DFT results

We ran GGA-PBE on a neutral vacancy on the tungsten sublattice (VW) (next to 3 S and 3 Se) in ordered WS₁.₅Se₀.₅ (P3m1) (24-atom supercell) (remark: doubtful: the moment doesn't fit the electron count, so bands are partly filled on this k-mesh) and found that its net spin magnetisation per cell is 1.154 μB and its maximum spin magnetic moment on a single atom is 0.230 μB.

We ran revPBE+D3(BJ) on a neutral Zn vacancy in ZnSe (I-4m2) (under -1% of biaxial strain in the (001) plane, 32-atom cell) (remark: doubtful: the moment doesn't fit the electron count, so bands are partly filled on this k-mesh) and found that its net spin magnetisation per cell is 0.738 μB and its maximum spin magnetic moment on a single atom is 0.117 μB.

When silicon-site phosphorus (PSi) (site 4 of 8) in SnGe₃Si₈ (P3m1) (site fraction 1/24) is calculated with revPBE (remark: doubtful), the net spin magnetisation per cell is 0.298 μB and the maximum spin magnetic moment on a single atom is 0.008 μB.

We ran r²SCAN on a neutral vacancy on the phosphorus sublattice (VP) (site 2 of 2) in Al₃SbP₂ (Cc) (36-atom supercell) and found that its net spin magnetisation per cell is 0.997 μB and its maximum spin magnetic moment on a single atom is 0.083 μB.

We ran WC on a neutral vacancy on the bismuth sublattice (VBi) in bismuth oxyselenide (Bi₂O₂Se) (I4/mmm) (25-atom supercell) (remark: doubtful: the moment doesn't fit the electron count, so bands are partly filled on this k-mesh) and found that its net spin magnetisation per cell is 1.244 μB and its maximum spin magnetic moment on a single atom is 0.184 μB.

We ran GGA-PBEsol on a neutral Na-on-Nb antisite in Na2TaNbO6 (R-3) (40-atom cell) and found that its net spin magnetisation per cell is 4 μB and its maximum spin magnetic moment on a single atom is 0.378 μB.

When a neutral vacancy on the phosphorus sublattice (VP) (site 2 of 2) in Li₈P₂BrCl (P2/m) (24-atom supercell) is calculated with GGA-PBEsol (remark: doubtful), the net spin magnetisation per cell is 0.185 μB and the maximum spin magnetic moment on a single atom is 0.003 μB.

When magnesium-site copper (CuMg) in ordered Mg₀.₂₅Zn₀.₇₅O (P3m1) (site fraction 1/4) is calculated with PW91, the net spin magnetisation per cell is 1 μB and the maximum spin magnetic moment on a single atom is 0.576 μB.